crystal  symmetry  case  method  remark  result
monoclinic ZrO2  P21/c  N on O's site, charge +2, spin 1/2, on the O site with 3 Zr at a mean 2.09 Å, about C1 symmetry, nucleus: O with 4 Zr at 2.14 to 2.29 Å, 2.62 Å from the atom with the most spin  PBEsol on HSE06 geometries  -  ¹⁷O hyperfine coupling (A_xx + A_yy + A_zz)/3 -2.29 MHz; axial component of the ¹⁷O hyperfine tensor, (A∥ − A_iso)/2 -2.28 MHz; ¹⁷O quadrupolar coupling constant C_Q -0.80 MHz; spin density integrated over the atom's Voronoi cell 0.013 electrons
WC  P-6m2  free-standing 0.73 nm thick (11-20) film, 5 atomic layers  PBEsol on rescaled r2SCAN geometries  functionals differ widely on its moments  maximum atomic magnetic moment 0.00 μB
aqueous conversion of [Sn(NH3)(H2O)5]²⁺ (distorted pentagonal pyramidal, singlet) to [Sn(NH3)(H2O)3]²⁺ (seesaw, singlet)  -  balanced with H2O(l)  PBE0-D3(BJ)/SMD//B3LYP-D4 with no outer waters  not checked against measurements  standard free energy change ΔG° at 25 °C -8.5 kJ/mol
amorphous WO3 with an OH density of 4.1 nm⁻², as a model of native W oxide  -  reaction O-H* + MoCl5 → O-MoCl4* + HCl at a full inhibitor layer of (dimethylamino)trimethylsilane (bound by SiMe3(NMe2) + H* → SiC3H9* + C2H7N; 2.7 per nm²), supercell area 1.46 nm², p_gas = 10 Pa  transition-state theory on HSE06-D3(BJ)//r2SCAN+rVV10  not checked against measurements; from a constrained structure, not a true saddle; its electronic state is in doubt; may be too low, as electrons probably enter the slab's coarsely sampled conduction band; one patch of a glass that a learned potential made; the true top may be higher; with estimated vibrations  log k (base 10, k in s⁻¹) for the surface reaction from the adsorbed state at 400 °C -7.0
tantalum nitride (TaN)  P-6m2, hexagonal  Al_Ta center, chemical potentials bounded by the elemental phases or spontaneous vacancy formation, competing compounds not considered  PBEsol on r2SCAN geometries  not checked against measurements  heat of solution of bulk aluminum at the Ta-rich limit 2.50 eV; heat of solution of bulk aluminum at the N-rich limit -0.17 eV
alpha-quartz SiO2  P3221  Ge on Si's site next to interstitial O, charge -2, atom: Ge with 5 O at 1.79 to 1.86 Å, part of the defect  HSE06 ΔSCF on r2SCAN geometries  such values missed their lab check  Ge 2p XPS chemical shift vs. Ge on the Si site (q = 0) -3.27 eV
clean monoclinic HfO2(001) slab  -  surface Hf atom (bonded to 6 O, and to S of the adsorbate; 1.0 Å below the adsorbate-free surface's top heavy atom) beside reacted EtSH (split into C2H5S (on Hf) and H (on O)), adsorbate coverage of 0.95 per nm²  HSE06 ΔSCF on r2SCAN+rVV10 geometries  its lab check passed, but had no case like this; the surface is metastable, as it has a lower form; its calibration, in a metal, may not carry over; other products may be lower; less sure for a transition metal in a compound  BE(Hf 4f7/2) relative to E_vac of the surface prior to adsorption (single-line experimental calibration) 22.26 eV
Cl/Si(100)-(2×1) (1 ML, one Cl per dimer atom)  -  N atom (bonded to 3 C; one of 2 alike) of intact adsorbed 1,3-dimethylimidazol-2-ylidene, adsorbate coverage of 0.85 per nm²  HSE06 ΔSCF on r2SCAN+rVV10 geometries  not checked against measurements; a bond of the surface opens; less sure, as electrons probably drifted into a level that the hole pulls down  core-level N 1s binding-energy shift (relative to N bonded to 3 C in gaseous IMe) 1.08 eV
amorphous InGaZnO4 quenched at 270 K/ps  -  Ga atom (with a share of the trapped electrons; neighbours O at 1.86, 1.87 and 1.90 Å; nearest metal Ga at 2.37 Å; 4.18 Å from the defect) at interstitial H (charge -1; as a hydroxyl; nearest metals Ga at 2.3 Å, Ga at 2.6 Å, In at 2.9 Å, Ga at 2.9 Å and Zn at 3.0 Å)  r2SCAN meta-GGA  a learned potential made the glass; metals trap two of the electrons, and in HSE06 such forms are almost never as stable as charge +1; includes a lasting rearrangement of the glass  s-electron gain inside the atomic sphere vs. the same atom with no defect 0.09
bare Mo(110)  -  C atom (bonded to O and Co, and to 3 Mo of the surface; one of 2 alike) of intact adsorbed CoCp(CO)2, coverage 0.89 per nm²  RPBE ΔSCF on r2SCAN+rVV10 geometries  its lab check passed, but had no case like this  Fermi-referenced C 1s XPS binding energy calibrated to a single measured peak 284.69 eV
MoCl5 adsorbed on Ru(0001), with a full layer of H in fcc hollows  -  coverage 0.99 per nm², intact  r2SCAN+rVV10  -  deformation energy of the substrate 0.07 eV; adsorbate deformation energy 0.11 eV; ΔE_int of the deformed adsorbate and slab -1.02 eV; E_c^nl contribution to E_ads -0.49 eV; ΔZPVE upon adsorption 0.00 eV; largest harmonic wavenumber of the adsorbed species 428 cm^-1
cubic rocksalt (B1) GaN with magnesium and niobium substituting 25% and 12.5% of the cations, respectively  -  cell and ions relaxed to zero stress, single Ga30Mg12Nb6N48 SQS cell  r2SCAN+rVV10  this method missed its lab check  relative energy (wurtzite phase = 0) 386.8 meV per formula unit
ferroelectric lithium niobate  R3c, rhombohedral  B_O center  HSE06 hybrid DFT  -  nearest-neighbor B-O distance (charge state -1) 1.41 Å; displacement of B from the lattice site in charge state -1 1.58 Å; nearest-neighbor B-Nb distance (charge state -3) 2.06 Å; displacement of B from the lattice site in charge state -3 0.78 Å
isolated neutral Y–Ba atom pair  -  unrestricted formalism, lowest electronic state obtained  scalar-relativistic MP2  unlike r2SCAN's  number of excess majority-spin electrons at a distance of 0.7 Å 1; number of excess majority-spin electrons at a distance of 1.4 Å 3; number of excess majority-spin electrons at a distance of 1.5 Å 3; number of excess majority-spin electrons at a distance of 2 Å 1; number of excess majority-spin electrons at a distance of 2.6 Å 1
AlN(0001), with NH2 on three in four of the top Al atoms and NH3 on the rest  -  reaction N-H* + Mo(NMe2)4 → N-Mo(NMe2)3* + HNMe2 (Mo(NMe2)4 = tetrakis(dimethylamido)molybdenum), 1.00 nm² cell, gas at 10 Pa  transition-state theory on optB88-vdW//r2SCAN+rVV10  not checked against measurements; a structure isn't fully relaxed; its electronic state is in doubt; the polar slab has an unscreened field  base-10 logarithm of the product desorption rate constant in s⁻¹ at 250 °C 12.6
Te-substituted rutile TiO2 (3 Te_Ti per 8-f.u. cell)  -  one quasi-random cell, stress-free, space group C2, the ideal rutile cell's axes a ≤ b, single domain at 0 K and fixed strain  r2SCAN+rVV10 with PBEsol's Born charges and ε∞  this method missed its lab check; the cell is polar, so this may be a frozen ferroelectric's response; undoped rutile TiO2 comes out much too soft  average static dielectric constant 63.4; a-axis static dielectric constant 52.9; b-axis static dielectric constant 52.9; static dielectric constant along c 84.2
clean NiAl(110)  -  tetrakis(dimethylamido)hafnium adsorbed, 0.92 nm² of surface per supercell  optB88-vdW//r2SCAN+rVV10  not checked against measurements; crowded by its periodic images  molecular adsorption energy, E(surface + molecule) − E(surface) − E(molecule) -2.37 eV
gas-phase dissociation HfMe → Hf + CH3  -  -  r2SCAN-D4//ωB97X-D3(BJ)  not checked against measurements; an atom's spin-orbit lowering may be too small  bond strength (BDE, 0 K) 2.89 eV
interstitial O in the subsurface of Si-terminated tetragonal MoSi2(112)  -  most stable subsurface site within 2.15 Å of the surface, 1.2 O per nm²  BEEF-vdW on rescaled rev-vdW-DF2 geometries  the same calculation in rev-vdW-DF2 missed its lab check on pure metals  oxygen absorption energy from H2O gas with release of H2 gas (positive = endothermic) 1.83 eV; E_rel with respect to O_ads 2.67 eV
HfCp2Cl2 adsorbed on bare Co(0001)  -  associative (non-dissociative) adsorption at 1.19 nm⁻²  r2SCAN+rVV10  -  net charge of the adsorbed species by Bader partitioning -0.27 e; adsorbate-induced work function change -2.18 eV; adsorbate spin magnetic moment from Hirshfeld partitioning (absolute value) 0.03 μB
gas-phase EI fragmentation pathway SF2Br + e⁻ → SF2 + Br⁺ + 2e⁻  -  -  ωB97M-V//ωB97X-D3(BJ)  not checked against measurements  thermodynamic energy threshold E_thr at 0 K 12.15 eV
oxygen vacancy in amorphous mixed In–Zn oxide, metal ratio In:Zn = 5:1  -  electron chemical potential at the CBM, ½O2 as the reservoir  DD-PBE0  a learned potential made the glass; not checked against measurements  standard deviation among samples of the formation energy at the energetically most favorable site, charge +2 0.16 eV; standard deviation among samples of the formation energy at the energetically most favorable site, charge 0 0.28 eV
gas-phase reaction PtMe2(PMe3)2 → PtMe(PMe3)2 + Me  -  -  CCSD(T)//PBE0-D3(BJ)  not checked against measurements  ΔH_diss(298 K) of the bond 285.6 kJ/mol
magnesium oxide (MgO)  -  C_O center, charge +1, spin 3/2, about Oh symmetry, nucleus: Mg with 5 O at 1.98 to 2.10 Å and 1 C at 2.25 Å, 2.25 Å from the atom with the most spin, mean of 6 alike  r2SCAN on HSE06 geometries  the isotropic part lacks core polarization  ²⁵Mg Fermi contact term a_iso -0.85 MHz; anisotropic ²⁵Mg hyperfine coupling constant b (A∥ = a + 2b) -0.77 MHz
interstitial H near the interface of SiO2 on Si(001) (model 2)  -  7.3 Å into the Si from interface 1, bonded to 2 Si at charge +1, bonded to 1 Si at charge -1  r2SCAN meta-GGA  one site in one model; shallow levels aren't counted; its depth differs with its charge  equilibrium charge state at E_F = E_VBM of Si 1 e; stable charge q with the Fermi energy at the bottom of the Si conduction band -1 e
cobalt monosilicide (CoSi)  P213, cubic  (301) surface plane, outer planes as cut: Co/Co/Co/Si at depths of 0.0/0.1/0.3/0.6 Å  rev-vdW-DF2  not checked against measurements  E_surf (at mid-range chemical potentials) 2.89 J/m^2; E_surf (Si-poor limit) 2.78 J/m^2; E_surf (Si-rich limit) 3.00 J/m^2
Cl-covered TiN(100) at a coverage of 2.8 Cl atoms/nm², starting from the clean surface  -  reaction 1/2 Cl2(g) → Cl(surface), periodic surface cell, 0.71 nm² in area  r2SCAN+rVV10  not checked against measurements  mean differential reaction energy over the range from zero to this coverage -2.73 eV; ΔE_r averaged over the coverage interval starting at 1.4 nm⁻² and ending at this coverage -2.62 eV
gaseous LaH  -  name: lanthanum monohydride  ωB97M-V//ωB97X-D3(BJ)  spin-contaminated  electronic energy difference (triplet minus singlet) 0.20 eV
zinc-blende Si0.5Ge0.5  F-43m, cubic  B_Si-V_Si associate, an ordered alloy, charge 0, spin 1/2, about Cs symmetry, nucleus: Si with 4 Ge at 2.40 to 2.41 Å, 2.41 Å from the atom with the most spin, mean of 2 alike  DD-PBE0 on HSE06 geometries  the isotropic part lacks core polarization  isotropic HFCC of ²⁹Si -10.8 MHz; silicon-29 dipolar hyperfine coupling constant (A∥ − A_iso)/2 -4.34 MHz
amorphous Ga-Zn-O with Ga:Zn = 1:2  -  Ga atom (neighbours O at 1.83, 1.84 and 1.84 Å; H at 1.68 Å; nearest metal Zn at 3.01 Å; 1.68 Å from the defect) at an O vacancy holding one H (charge -1; as H on metal; the missing O was bonded to 2 Ga and 1 Zn; nearest metals Zn at 1.6 Å, Ga at 1.8 Å, Zn at 3.0 Å, Ga at 3.2 Å and Zn at 3.3 Å)  HSE06 on r2SCAN geometries  such values missed their lab check; a learned potential made the glass; metals trap two of the electrons, and in HSE06 such forms are almost never as stable as charge +1  ⁷¹Ga NMR quadrupolar coupling parameter C_Q 15.2 MHz; asymmetry parameter η of the electric field gradient tensor 0.40
gaseous SiCl3(dmp)  -  name: trichloro(3-dimethylaminopropyl)silane  ωB97M-V//ωB97X-D3(BJ)  -  cation energy change on optimisation from the neutral molecule's geometry -0.84 eV
gas-phase abstraction Ru(PhEt)(chd) + OH → Ru(cyclo[C(CHCH3)CHCHCHCHCH])(chd) + H2O  -  PhEt: ethylbenzene, chd: 1,3-cyclohexadiene  ωB97M-V//ωB97X-D3(BJ)  -  Eckart tunneling coefficient of the highest-lying transition state at 100 °C 1; Eckart tunneling coefficient of the highest-lying transition state at 200 °C 1; Eckart tunneling coefficient of the highest-lying transition state at 300 °C 1; Eckart tunneling coefficient of the highest-lying transition state at 400 °C 1